## amorphous 1:1:2 indium-gallium-zinc oxide, Zn atom (bonded to 4 O at 1.92 to 2.01 Å), defect-free, quenched sample 5
HSE06 on r2SCAN geometries results
remark: such values missed their lab check; a learned potential made the glass
⁶⁷Zn C_Q: 21.5 MHz

## low-density a-InGaZnO₄ model with ρ = 5.53 g·cm⁻³, Zn atom (bonded to 4 O; to 5 O without the defect; 2.49 Å from the defect) at an O vacancy holding two H (charge 0; as two H on metals; the missing O was bonded to 2 In and 2 Zn; nearest metals In at 2.0 Å, Zn at 2.2 Å, In at 2.3 Å, Zn at 2.5 Å and Zn at 3.5 Å)
r²SCAN results
remark: such values missed their lab check; a learned potential made the glass; the sign means little, as η is near 1
⁶⁷Zn C_Q: 15.6 MHz
EFG tensor asymmetry: 0.95

## amorphous indium-zinc oxide (2:1 In:Zn), Zn atom (bonded to 4 O; 3.72 Å from the defect) at an O vacancy holding one H (charge -1; as H on metal; the missing O was bonded to 3 In and 1 Zn; nearest metals In at 1.8 Å, In at 2.0 Å, Zn at 2.1 Å, In at 3.2 Å and In at 3.4 Å)
HSE06 on r2SCAN geometries results
remark: such values missed their lab check; a learned potential made the glass; it may ionize in a larger cell; metals trap two of the electrons, and in HSE06 such forms are almost never as stable as charge +1; includes a lasting rearrangement of the glass
⁶⁷Zn C_Q: -34.5 MHz

## amorphous indium-zinc oxide (1:1 In:Zn), Zn atom (bonded to 4 O; 3.19 Å from the defect) at an O vacancy holding one H (charge +1; as H on metal; the missing O was bonded to 1 In and 3 Zn; nearest metals Zn at 1.7 Å, In at 2.2 Å, Zn at 2.4 Å, Zn at 2.5 Å and In at 3.3 Å)
r²SCAN results
remark: such values missed their lab check; a learned potential made the glass
⁶⁷Zn C_Q: -15.3 MHz
EFG tensor asymmetry: 0.60

## amorphous 1:3:2 indium-gallium-zinc oxide, Zn atom (bonded to 4 O at 1.90 to 1.98 Å), defect-free, quenched sample 1
HSE06 on r2SCAN geometries results
remark: such values missed their lab check; a learned potential made the glass
⁶⁷Zn C_Q: -16.0 MHz

## amorphous 2:2:1 indium-gallium-zinc oxide, Zn atom (bonded to 4 O; 3.14 Å from the defect) at interstitial H (charge +1; as a hydroxyl; nearest metals In at 2.6 Å, In at 2.8 Å, In at 2.9 Å, In at 3.0 Å and Ga at 3.1 Å)
r²SCAN results
remark: such values missed their lab check; a learned potential made the glass
⁶⁷Zn C_Q: 25.0 MHz
EFG tensor asymmetry: 0.73

## amorphous 1:2:1 indium-gallium-zinc oxide, Zn atom (neighbours O at 1.93, 1.99, 2.05 and 2.08 Å; nearest metal Ga at 2.88 Å; 2.45 Å from the defect) at interstitial H (charge +1; as a hydroxyl; nearest metals Ga at 2.4 Å, Ga at 2.4 Å, Zn at 2.4 Å, Ga at 2.7 Å and Zn at 2.8 Å)
HSE06 on r2SCAN geometries results
remark: such values missed their lab check; a learned potential made the glass
⁶⁷Zn C_Q: -19.1 MHz
EFG tensor asymmetry: 0.76

## amorphous 1:1:4 indium-gallium-zinc oxide, Zn atom (bonded to 4 O; 3.57 Å from the defect) at interstitial H (charge +1; as a hydroxyl; nearest metals Zn at 2.3 Å, Zn at 2.5 Å, Zn at 2.5 Å, In at 2.6 Å and Ga at 2.7 Å)
r²SCAN results
remark: such values missed their lab check; a learned potential made the glass
⁶⁷Zn C_Q: 14.4 MHz
EFG tensor asymmetry: 0.81

## amorphous Ga-Zn oxide (Ga:Zn = 1:2), Zn atom (bonded to 4 O; 3.72 Å from the defect) at an O vacancy (charge 0; the missing O was bonded to 2 Ga and 1 Zn; nearest metals Ga at 1.6 Å, Ga at 1.6 Å, Zn at 2.9 Å, Zn at 3.4 Å and Zn at 3.4 Å)
r²SCAN results
remark: such values missed their lab check; a learned potential made the glass; includes a lasting rearrangement of the glass
⁶⁷Zn C_Q: 18.2 MHz
EFG tensor asymmetry: 0.84

## amorphous 2:1:2 indium-gallium-zinc oxide, Zn atom (bonded to 4 O at 1.88 to 2.17 Å), defect-free, quenched sample 1
LAK on r2SCAN geometries results
remark: such values missed their lab check; a learned potential made the glass
⁶⁷Zn C_Q: -27.4 MHz

## amorphous indium-zinc oxide (1:3 In:Zn), Zn atom (bonded to 4 O; 2.78 Å from the defect) at an O vacancy holding two H (charge +2; as one H on metal and a hydroxyl; the missing O was bonded to 3 In and 1 Zn; nearest metals Zn at 2.1 Å, In at 2.1 Å, In at 2.2 Å, In at 2.7 Å and Zn at 2.8 Å)
HSE06 on r2SCAN geometries results
remark: such values missed their lab check; a learned potential made the glass
⁶⁷Zn C_Q: 25.4 MHz

## amorphous gallium-zinc oxide (1:5 Ga:Zn), Zn atom (bonded to 4 O; 2.58 Å from the defect) at interstitial H (charge -1; as a hydroxyl; nearest metals Zn at 2.3 Å, Zn at 2.4 Å, Ga at 2.5 Å, Zn at 2.5 Å and Zn at 2.6 Å)
HSE06 on r2SCAN geometries results
remark: such values missed their lab check; a learned potential made the glass; it may ionize in a larger cell; metals trap two of the electrons, and in HSE06 such forms are almost never as stable as charge +1; includes a lasting rearrangement of the glass
⁶⁷Zn C_Q: -14.3 MHz

## amorphous 4:2:3 indium-gallium-zinc oxide, Zn atom (neighbours O at 1.93, 1.97, 2.05 and 2.05 Å; nearest metal Ga at 3.16 Å; 2.48 Å from the defect) at interstitial H (charge +1; as a hydroxyl; nearest metals Zn at 2.4 Å, Zn at 2.5 Å, Zn at 2.6 Å, In at 2.8 Å and In at 3.6 Å)
r²SCAN results
remark: such values missed their lab check; a learned potential made the glass; includes a lasting rearrangement of the glass
⁶⁷Zn C_Q: -10.8 MHz
EFG tensor asymmetry: 0.77

## amorphous indium-zinc oxide (5:1 In:Zn), Zn atom (bonded to 5 O; 2.89 Å from the defect) at interstitial H (charge +1; as a hydroxyl; nearest metals In at 2.4 Å, Zn at 2.5 Å, In at 2.6 Å, Zn at 2.9 Å and In at 3.2 Å)
HSE06 on r2SCAN geometries results
remark: such values missed their lab check; a learned potential made the glass
⁶⁷Zn C_Q: 16.3 MHz

## amorphous 3:1:1 indium-gallium-zinc oxide, Zn atom (bonded to 5 O; 3.92 Å from the defect) at an O vacancy holding two H (charge 0; as two H on metals; the missing O was bonded to 3 In; nearest metals In at 2.0 Å, In at 2.2 Å, In at 2.5 Å, Zn at 2.6 Å and In at 3.6 Å)
r²SCAN results
remark: such values missed their lab check; a learned potential made the glass
⁶⁷Zn C_Q: 26.5 MHz
EFG tensor asymmetry: 0.69

## amorphous indium-zinc oxide (1:5 In:Zn), Zn atom (bonded to 4 O; 3.88 Å from the defect) at an O vacancy (charge 0; the missing O was bonded to 1 In and 3 Zn; nearest metals Zn at 1.7 Å, Zn at 1.8 Å, Zn at 2.1 Å, In at 2.2 Å and Zn at 2.9 Å)
r²SCAN results
remark: such values missed their lab check; a learned potential made the glass; it may ionize in a larger cell
⁶⁷Zn C_Q: 25.8 MHz
EFG tensor asymmetry: 0.35

## amorphous indium-zinc oxide (1:2 In:Zn), Zn atom (bonded to 4 O at 1.93 to 1.95 Å), defect-free, quenched sample 1
LAK on r2SCAN geometries results
remark: such values missed their lab check; a learned potential made the glass; the sign means little, as η is near 1
⁶⁷Zn C_Q: 17.7 MHz

## amorphous 1:4:1 indium-gallium-zinc oxide, Zn atom (bonded to 4 O; 2.53 Å from the defect) at interstitial H (charge -1; as a hydroxyl; nearest metals Ga at 2.4 Å, Zn at 2.5 Å, Zn at 2.5 Å, Ga at 2.8 Å and In at 3.0 Å)
HSE06 on r2SCAN geometries results
remark: such values missed their lab check; a learned potential made the glass; it may ionize in a larger cell; metals trap two of the electrons, and in HSE06 such forms are almost never as stable as charge +1
⁶⁷Zn C_Q: 39.7 MHz

## amorphous In-Ga-Zn oxide (In:Ga:Zn = 1:3:6), Zn atom (bonded to 5 O at 1.99 to 2.25 Å), defect-free, quenched sample 2
HSE06 on r2SCAN geometries results
remark: such values missed their lab check; a learned potential made the glass
⁶⁷Zn C_Q: 13.9 MHz

## amorphous 3:1:2 indium-gallium-zinc oxide, Zn atom (bonded to 4 O; 3.98 Å from the defect) at interstitial H (charge -1; as H on metal; nearest metals In at 1.7 Å, Zn at 2.4 Å, Zn at 2.4 Å, Zn at 2.5 Å and In at 2.8 Å)
HSE06 on r2SCAN geometries results
remark: such values missed their lab check; a learned potential made the glass; usually not the lowest form at this charge
⁶⁷Zn C_Q: -25.4 MHz

## amorphous In-Ga-Zn oxide (In:Ga:Zn = 2:1:1), Zn atom (bonded to 4 O; 3.53 Å from the defect) at an O vacancy holding one H (charge +1; as H on metal; the missing O was bonded to 1 In, 1 Ga and 2 Zn; nearest metals In at 1.9 Å, Zn at 2.0 Å, Zn at 2.1 Å, Ga at 2.2 Å and Ga at 3.6 Å)
r²SCAN results
remark: such values missed their lab check; a learned potential made the glass
⁶⁷Zn C_Q: 24.3 MHz
EFG tensor asymmetry: 0.81

## amorphous 5:1:6 indium-gallium-zinc oxide, Zn atom (bonded to 4 O at 1.89 to 1.99 Å) (the higher in coupling of 2 such), defect-free, quenched sample 3
HSE06 on r2SCAN geometries results
remark: such values missed their lab check; a learned potential made the glass
⁶⁷Zn C_Q: 24.3 MHz